optB88-vdW//rev-vdW-DF2 run on Si(CH3)3(OCH(CH2N(CH3)2)(CH3)) adsorbed on Cu(111) (remark: the same calculation in rev-vdW-DF2 missed its lab check on binding energies) finished: adsorption free energy in the harmonic approximation at 200 °C and 10 Pa = 0.31 eV, adsorption free energy in the harmonic approximation at 300 °C and 10 Pa = 0.60 eV, adsorption free energy in the harmonic approximation at 400 °C and 10 Pa = 0.89 eV
DFT (r2SCAN) run on amorphous Ga-Zn oxide (Ga:Zn = 1:5), Zn atom (bonded to 4 O; 3.52 Å from the defect) at an O vacancy (charge +2; the missing O was bonded to 2 Ga and 1 Zn; nearest metals Ga at 1.9 Å, Zn at 2.2 Å, Zn at 3.3 Å, Zn at 3.5 Å and Zn at 3.5 Å) (remark: not checked against measurements; a learned potential made the glass; includes a lasting rearrangement of the glass; without the cell's charged background, about 0.2 eV higher per unit of positive charge; with the core hole its sign may differ) finished: initial-state Zn 1s core-level binding energy shift relative to the Zn average in the defect-free film = -0.24 eV, initial-state Zn 1s core-level binding energy shift relative to the same atom in the defect-free structure = 0.20 eV
hybrid DFT (HSE06) run on monoclinic HfO2, W_i, M_tot = 1 μ_B at q = +5, M_tot = 0 μ_B at q = +4 (remark: the spin is unsure; an unsure charge correction) finished: configuration coordinate displacement ΔQ for the +5/+4 transition = 1.92 amu^½ Å, max. atomic displacement, +5/+4 = 0.09 Å
r2SCAN+rVV10 run on Pbcn-phase Hf0.5Zr0.5O2 with Ba and W substituting 3.12% and 3.12% of the cations, respectively, no applied stress, one SQS realization with cell contents Hf15Zr15BaWO64 finished: effective coordination number (ECN) of Ba = 7.1, average bond length lav of Ba = 2.555 Å, effective coordination number (ECN) of Hf = 5.8, average bond length lav of Hf = 2.082 Å, effective coordination number (ECN) of Zr = 5.8, average bond length lav of Zr = 2.103 Å
DFT (r2SCAN) run on AlV2C (P6_3/mmc, No. 194), vacancy-assisted W migration, Al-site substitutional–vacancy pair, vacancy also on the Al site finished: μ(W) at the transition state = 0 μB, transition-state relaxation volume = -0.2 Å3, shortest W-V interatomic distance at the saddle point = 2.47 Å, shortest W-Al interatomic distance at the saddle point = 2.52 Å
DFT (r2SCAN) run on amorphous InGaZnO_x (In/Ga/Zn molar ratio 2/1/2), Ga atom (bonded to 5 O; 3.40 Å from the defect) at an O vacancy holding one H (charge -1; as H on metal; the missing O was bonded to 2 In and 2 Zn; nearest metals In at 2.0 Å, Zn at 2.0 Å, In at 2.1 Å, Zn at 2.3 Å and Ga at 3.4 Å) (remark: such values missed their lab check; a learned potential made the glass; it may ionize in a larger cell; metals trap two of the electrons, and in HSE06 such forms are almost never as stable as charge +1) finished: gallium-71 quadrupolar coupling C_Q = -14.8 MHz, electric-field-gradient (EFG) asymmetry η = 0.56
RPBE on r2SCAN geometries run on CoSi2 (Fm-3m, No. 225), Sb_Si (remark: not checked against measurements) finished: dissolution energy of Sb with elemental bulk Sb and Si as reference states = 1.67 eV
rev-vdW-DF2 run on clean (1-102) facet of α-phase Al2O3, ordered monolayer of the alcohol C4H10O (R-OH → RO* + H*, R = butyl, H* on a surface anion), surface density 2.74 molecules per nm², 2 in each cell (remark: this kind of calculation missed its lab check; such changes were mostly too negative; protons moved, so the layer isn't quite the equation's product) finished: work function change upon coating (vacuum level shift, no band bending) = -1.32 eV
HSE06 ΔSCF on r2SCAN geometries run on amorphous InGaZnO_x (In/Ga/Zn molar ratio 3/1/1), O atom (neighbours Ga at 1.83 Å (which has 4 O), In at 2.09 Å (6 O), In at 2.27 Å (6 O); 2.55 Å from the defect) at an O vacancy with one H 2.1 Å away (charge -1; as H on metal; the missing O was bonded to 1 In and 3 Zn; the metals nearest to the vacant site are Zn at 1.6 Å, Zn at 1.9 Å, In at 2.0 Å, Zn at 2.7 Å and Zn at 3.3 Å) (remark: not checked against measurements; a learned potential made the glass; it may ionize in a larger cell; metals trap two of the electrons, and in HSE06 such forms are almost never as stable as charge +1; without the cell's charged background, about 0.2 eV higher per unit of positive charge) finished: EB(O 1s) − ⟨EB(O 1s, defect-free film)⟩ = -0.29 eV
DFT (r2SCAN) run on amorphous InGaZnO_x (In/Ga/Zn molar ratio 1/3/2), O atom (bonded to 2 Ga and 2 Zn; 3.36 Å from the defect) at an O vacancy (charge +2; the missing O was bonded to 3 Ga and 1 Zn; nearest metals Ga at 2.1 Å, Ga at 2.3 Å, Ga at 2.3 Å, Zn at 2.4 Å and Ga at 3.0 Å) (remark: such values missed their lab check; a learned potential made the glass) finished: oxygen-17 quadrupolar coupling C_Q = 0.70 MHz, electric-field-gradient (EFG) asymmetry η = 0.28
r2SCAN with semicore states run on amorphous In-Ga-O with In:Ga = 1:1, O atom (bonded to 3 In at 2.03 to 2.10 Å), defect-free, melt-quenched sample 5 (remark: such values missed their lab check; a learned potential made the glass) finished: oxygen-17 quadrupolar coupling C_Q = 4.38 MHz
r2SCAN+rVV10 run on hydrogen-free a-SiOC containing 9 at.% carbon (Si42C10O64 cell), reaction Si-O + H2S → Si-SH + H-O of one molecule with one Si-O bond, at a single typical bond 1.63 Å long, where the attacked silicon has 4 Si–O bonds and the leaving oxygen has 2 O–Si bonds 134° apart, ahead of the molecule's arrival (remark: the glass is a bond-switching model) finished: Bader charge on the attacked Si atom = 3.26 e, leaving O Bader charge = -1.63 e
optB88-vdW//rev-vdW-DF2 run on SiH2Cl2* on Si-terminated RhSi(011) (MnP prototype, b < a < c) at a preadsorbed F coverage of 10.1 nm⁻², slab area 1.58 × 10⁻¹⁴ cm² per cell (remark: the same calculation in rev-vdW-DF2 missed its lab check on clean surfaces; the surface itself rearranges; the layer rearranges into a lower form than its reference; the layer has a lower arrangement that the search missed; may include a further rebuilding of the surface) finished: adsorption energy, with more negative values meaning stronger binding = -0.54 eV
RPBE run on single W adatom on a 1-ML pseudomorphic Ru overlayer on Pt(111) (remark: the same calculation in r2SCAN+rVV10 missed its lab check on metal adatoms; the adatom is metastable, as it's lower once it enters or rearranges the surface; the added element's arrangement is assumed) finished: Ead, free-atom reference (negative for exothermic adsorption) = -7.274 eV
DFT-PBEsol run on (Al, N)-codoped rock-salt MgO (2 Al replacing Mg, 2 N replacing O, 16 formula units), lowest arrangement found, stress-free, space group Fmmm (remark: not checked against measurements) finished: lowest zone-centre optical mode frequency (32-atom cell, LO–TO splitting neglected) = 208 1/cm, highest zone-centre optical phonon frequency in the 32-atom cell without LO-TO splitting = 707 1/cm
ωB97X-D3(BJ) run on gaseous SbMe2Ph, name: dimethyl(phenyl)antimony finished: ZPVE = 4.478 eV
r2SCAN on HSE06 geometries run on diamond (C), Ru_C, charge -1, spin 1/2, about C3v symmetry, nucleus: C with 4 C at 1.49 to 1.55 Å, 2.7 Å from the atom with the most spin, mean of 3 alike (remark: in a test radical the isotropic part was over 25% off the all-electron value) finished: isotropic HFCC for ¹³C = 12.4 MHz, axial component b of the carbon-13 hyperfine tensor (A∥ = a + 2b) = 1.22 MHz
DFT-PBEsol run on amorphous InGaZnO4 surface with 6.9 OH groups per nm², band of the torsion of OH bonded to Ga (one mode per cell) at the reacting site before the step O-H* + HfCl4 → O-HfCl3* + HCl, computational cell 1.2 nm² in area (remark: not checked against measurements; one small patch, and a learned potential made the glass; rough, from few k-points) finished: infrared intensity per cell, sum of the two in-plane polarizations = 120 km/mol
r2SCAN+rVV10 run on (001) surface of anatase TiO2, initially clean, following adsorption of 7.0 HF nm⁻², removal of one surface atom as H2O(g), periodic surface cell, 1.28 nm² in area (remark: not checked against measurements; a rebuilt layer, which a real surface needn't reach; an upper bound; the starting surface has a lower form) finished: ΔE_rem (minimum over sites found, any ligands supplied by the surface) = 1.14 eV
DFT (r2SCAN) run on bcc Mo Σ11 (332)[1-10] symmetric tilt grain boundary containing Hf, solute swapped for a Mo atom 2.5 Å from the plane of the boundary, one per 0.93 nm² of boundary area (remark: this method missed its lab check) finished: energy of the segregated solute minus that of the solute on a substitutional site in bulk Mo = -0.18 eV
r2SCAN with semicore states run on amorphous In-Ga-Zn oxide (In:Ga:Zn = 4:1:1), In atom (bonded to 6 O at 2.17 to 2.26 Å), defect-free, quenched sample 5 (remark: such values missed their lab check, which had only other elements; a learned potential made the glass) finished: ¹¹⁵In nuclear quadrupole coupling constant (C_Q) = 90 MHz
HSE06-D3(BJ)//r2SCAN+rVV10 with a ωB97M-V cluster correction run on Si(100)-(2×1) saturated with coadsorbed NH2 and H (one of each per dimer, NH2 in a same-side arrangement along the row), etch step (*Si)2(*SiH)Si(NH2) + HF(g) + H2O(g) → (*Si)(*SiH)SiF(NH2) + *SiH + H2O(g) (HF breaking the Si-Si back bond, with H2O as the proton's relay), simulation box with 1.18 nm² in-plane area (remark: r2SCAN+rVV10 missed its lab check on barriers) finished: activation barrier relative to the adsorbed reactants = 2.37 eV
PBEsol with a finer k-mesh on r2SCAN+rVV10 geometries run on metal–ferroelectric–metal stack (P4mm PbTiO3 (001) film, IrO2 (110) electrodes with O termination, short-circuited), 11 cation planes thick, ending in TiO2, rutile IrO2 strained to fit the film, abrupt single-domain model (remark: the same calculation in HSE06 missed its lab check; an electrode reconstructed; a band edge is near the Fermi level in r2SCAN+rVV10, so carriers may spill into the film) finished: n-type Schottky barrier with polarisation pointing away from the interface = 1.42 eV, EC − EF at the interface that the polarisation points towards = 0.97 eV, p-type SBH (polarization away from the interface) = 0.23 eV, depth of the valence-band maximum below the electrode Fermi level (P toward the interface) = 0.68 eV
HSE06 on r2SCAN geometries run on amorphous In-Zn-O with In:Zn = 1:3, Zn atom (neighbours O at 1.92, 1.94 and 2.01 Å; H at 1.70 Å; nearest metal Zn at 2.70 Å; 1.7 Å from the defect) at an O vacancy holding one H (charge +1; as H on metal; the missing O was bonded to 2 In and 2 Zn; nearest metals Zn at 1.9 Å, Zn at 2.2 Å, In at 2.4 Å, In at 2.4 Å and Zn at 3.1 Å) (remark: such values missed their lab check; a learned potential made the glass) finished: nuclear quadrupole coupling constant C_Q of ⁶⁷Zn = -11.3 MHz, electric-field-gradient (EFG) asymmetry η = 0.50